Simulation summary

C on O's site with added H near the interface of amorphous Al2O3 on amorphous In3GaZn2O8, 0.3 Å into the amorphous Al2O3 from interface 1; HSE06 (remark: one site in one model; this method missed its lab check); isotropic C-13 hyperfine parameter of the atom with the largest spin population, charge +4 49.6 MHz